{"formula": "Na4Y3ScO8", "sg": "R-3m", "xc": "r2SCAN meta-GGA", "E_above_hull [meV/atom]": 26, "cohesive energy (E_coh) [eV per atom]": 5.76, "density [g/cc]": 4.16}
{"formula": "Ni₃Mo₂O₈(TeO₃)", "sg": "C2/m", "xc": "r²SCAN+U", "mean Bader charge on nickel atoms [e]": 1.41, "mean Bader charge on molybdenum atoms [e]": 2.83, "mean Bader charge on tellurium atoms [e]": 2.36, "mean Bader charge on oxygen atoms [e]": -1.11}
{"formula": "ordered Cs₀.₅K₀.₅BBr₄", "sg": "P3̄", "xc": "r²SCAN+rVV10", "electron effective mass m* [m0]": 1.70}
{"formula": "ScPd2Pt5", "sg": "I4/mmm", "xc": "r2SCAN meta-GGA", "C_abs/V of a small sphere in water (400–700 nm) [μm²/μm³]": 13, "C_abs/V of a small sphere in water (700–1350 nm) [μm²/μm³]": 3.0}